DFT results

Calculations on Pd3Co2Sb2 (Ibam) with DFT (PBE) yield a mean atomic volume of 15.8 Å^3/atom. Calculations on Pb2SnS3 (Immm) ((001)-plane biaxial strain: +3%) with PET-MAD-S 1.6 (machine-learned potential) yield a mean atomic volume of 27.0 Å^3/atom. Calculations on CoCu2Au (F-43m) with DFT (PBE) yield a mean atomic volume of 13.5 Å^3/atom. With DFT (PBEsol), we obtain for Cs2NaAlCl6 (Fm-3m) a mean atomic volume of 26.6 Å^3/atom. With DFT (PBEsol), we obtain for W2VGe3Si3 (Cm) ((001)-plane biaxial strain: -3%) a mean atomic volume of 13.2 Å^3/atom. Calculations on Ta4Co6RhCu (Cm) (at 1.5 GPa) with DFT (PBEsol) yield a mean atomic volume of 12.7 Å^3/atom. With DFT (PBEsol), we obtain for TiZrHf2O8 (Cm) (+1.5% strain applied along the [001] axis) a mean atomic volume of 13.3 Å^3/atom. With PET-MAD-S 1.6 (machine-learned potential), we obtain for VTi3Si2Ge2 (Pmmm) ((001)-plane biaxial strain: +0.8%) a mean atomic volume of 14.9 Å^3/atom.